First-principles data

Na$_{8}$TiSiO$_{8}$ (space group No. 1)
functional: PBEsol
average nearest-neighbor distance around Ti (CN = 4): 1.824 angstrom

SnTiSiO6 (space group P1)
functional: PBE
average nearest-neighbor distance around Ti (CN = 4): 1.822 angstrom

TiSiO4 (space group C2)
functional: PBEsol
average nearest-neighbor distance around Ti (CN = 4): 1.800 angstrom

Sc$_{2}$Ti$_{2}$O$_{7}$ (space group No. 12)
functional: LDA
average nearest-neighbor distance around Ti (CN = 4): 1.826 angstrom